We ran LAK on r2SCAN geometries on a Ga atom (with a share of the trapped electrons; neighbours O at 1.87, 1.91 and 1.96 Å; nearest metal Zn at 2.61 Å; 1.46 Å from the defect) at an O vacancy (charge 0; the missing O was bonded to 1 In, 1 Ga and 1 Zn; nearest metals Ga at 1.5 Å, Zn at 1.7 Å, In at 2.1 Å, Ga at 2.8 Å and Ga at 3.3 Å) in low-density a-InGaZnO4 model with ρ = 5.53 g·cm⁻³ (remark: such values missed their lab check; a learned potential made the glass) and found that its quadrupole coupling C_Q of ⁷¹Ga is -18.7 MHz and its field-gradient asymmetry η is 0.48. When HfCl4 adsorbed on a full inhibitor layer of pivalic acid (bound by tBuCOOH + OH* → C5H9O2* + H2O; 2.8 per nm²), less one molecule per cell, on amorphous SiO2 with 4.1 OH/nm² (1.45 nm² cell) is calculated with optB88-vdW//r2SCAN+rVV10 (remark: not checked against measurements; one patch of a glass that a learned potential made; the slab has a lower form), the molecular adsorption energy (negative if bound) is -1.25 eV. We ran r2SCAN meta-GGA on the Al adatom on fcc Al(110) (in a larger cell of 160 sites, ideal cut) (remark: this method missed its lab check; this ideal face wouldn't be stable in equilibrium) and found that its migration barrier (along [-110]) is 0.45 eV and its migration barrier (across [-110]) is 0.45 eV. When a shorted metal-ferroelectric-metal structure of Pca2_1 Hf0.5Zr0.5O2(001) with V-terminated VN(111) as top and bottom electrodes (8 cation planes thick, ordered alloy, rock-salt VN strained to fit the film, abrupt single-domain model, polarization counted from cubic fluorite) is calculated with r2SCAN+rVV10 (remark: not checked against measurements), the out-of-plane electric field in the film (negative if it opposes the polarization) is 1.8 MV/cm. We ran RPBE ΔSCF on r2SCAN+rVV10 geometries on a surface Ir atom (bonded to 9 Ir, and to Co of the adsorbate; level with the adsorbate-free surface's top heavy atom) beside the adsorbed product of the step CoCp(CO)2 → Co(C5H5)(CO)* + CO* on clean Ir(111) (coverage 0.98 per nm²) (remark: its lab check passed, but had no case like this; the product may have lower forms) and found that its core-level Ir 4f7/2 binding energy (from the Fermi level, calibrated to one measured line) is 60.54 eV and its core-level Ir 4f7/2 binding-energy shift (relative to the substrate's own line) is -0.27 eV. We ran RPBE on r2SCAN+rVV10 geometries on one Ir atom on free-standing monolayer 1H-WS2 with two S vacancies, one in each face and as close as they can be (remark: the same calculation in r2SCAN+rVV10 missed its lab check) and found that its binding energy (at its deepest site, against the free atom, positive if bound) is 4.32 eV, its energy relative to the free atom (at the transition state for passing through) is -1.59 eV, its energy relative to an adatom on the pristine sheet (at its deepest site) is -2.26 eV and its energy relative to an adatom on the pristine sheet (at the transition state for passing through) is 0.47 eV. We ran r2SCAN meta-GGA on a pair made of a Li substitutional on Al and an interstitial H atom (Li_Al–H_i) in aluminum nitride (charge 0, Cs but nearly C3v symmetry, atom: the defect's H, with 1 N and 1 Li as neighbours) and found that its single-atom (Einstein) wavenumber (stiffest axis, with all other atoms held) is 3432 cm-1, its single-atom (Einstein) wavenumber (middle axis, with all other atoms held) is 739 cm-1 and its single-atom (Einstein) wavenumber (softest axis, with all other atoms held) is 654 cm-1. When H2S(ads) on clean Cu(111) (coverage 1.14 per nm², intact) is calculated with rev-vdW-DF2 (remark: the same calculation in r2SCAN+rVV10 missed its lab check), the adsorption energy (negative if bound) is -0.46 eV. We ran r2SCAN+rVV10 on an isolated GaN(100) slab of 4 cation planes built from the B1 (Fm-3m) phase (bare) (remark: the same calculation in HSE06 missed its lab check; the k-mesh can miss a band edge) and found that its ionisation energy (from the bulk band edge, mean of both faces) is 4.78 eV. When Mg-doped wurtzite ZnO with Mg on 66.7% of cation sites ((0001) film at +1% biaxial strain, one quasi-random Mg32Zn16O48 cell, single domain) is calculated with r2SCAN+rVV10 (remark: this method missed its lab check), the piezoelectric constant d33,f of a clamped film (along its normal) is 14.36 pm/V. When a Se substitutional on O (Se_O) in monoclinic hafnium oxide (on the O site with 3 Hf neighbours at a mean 2.08 Å, net spin 0 μB at charge +2 and 1 μB at charge +1) is calculated with HISS (remark: it has rearranged away from the named sites; one charge is never the lowest (negative U); this method missed its lab check), the transition level above valence band (+2/+1) is 3.13 eV and the transition level below conduction band (+2/+1) is 3.45 eV. We ran transition-state theory on r2SCAN+rVV10 on the reaction Hf(NMe2)4 → Hf(NMe2)3* + NMe2* (Hf(NMe2)4 = tetrakis(dimethylamido)hafnium) at a full inhibitor layer of aniline (bound by aniline → C6H6N* + ½ H2; 2.0 per nm²), less one molecule per cell, on clean Co(0001) (1.47 nm² cell, gas at 10 Pa) (remark: not checked against measurements; from a constrained structure, not a true saddle; the product can fall back, so it assumes a further step that takes 1 s; the top may be a constrained point on the way into the layer; with estimated vibrations) and found that its log10 of the net rate per site in s⁻¹, ignoring competing reactions (150 °C) is 3.9, its log10 of the net rate per site in s⁻¹, ignoring competing reactions (250 °C) is -0.1 and its log10 of the net rate per site in s⁻¹, ignoring competing reactions (350 °C) is -3.1. When the Langmuir–Hinshelwood step Al(CH3)(a) + H(a) → Al(a) + CH4(a) on the (111) face of Rh is calculated with RPBE//rev-vdW-DF2, the activation barrier from the separately adsorbed reactants is 1.71 eV. We ran LAK on Zn2Sr (#74) (r2SCAN structure, axes a < c < b) and found that its ballistic conductance per area (across the (111) plane) is 0.382 ×10¹⁵ S/m². When the reaction O-H* + SiMe2(NMe2)2 → O-SiMe2(NMe2)* + HNMe2 (SiMe2(NMe2)2 = bis(dimethylamino)dimethylsilane) on Cu2O(100) with 5.6×10¹⁴ cm⁻² bridging OH (copper native oxide model) (1.43 nm² cell, gas at 10 Pa) is calculated with transition-state theory on r2SCAN+rVV10 (remark: this method missed its lab check on sticking probabilities), the log10 of the net rate per site in s⁻¹, ignoring competing reactions (150 °C) is -1.7, the log10 of the net rate per site in s⁻¹, ignoring competing reactions (250 °C) is -1.9, the log10 of the net rate per site in s⁻¹, ignoring competing reactions (350 °C) is -2.1 and the log10 of the net rate per site in s⁻¹, ignoring competing reactions (450 °C) is -2.2. We ran ωB97X-D3(BJ) on gaseous RuO2H⁻ (singlet, anion of: hydridodioxoruthenium) and found that its Hirshfeld charge on the Ru atom is 0.14 e, its Hirshfeld charge on each O atom is -0.48 e and its Hirshfeld charge on the H atom is -0.17 e.